First-principles data

tetragonal Ca2BeSb2(100) surface [I-42d]; r2SCAN+rVV10; E_surf: 0.75 J m-2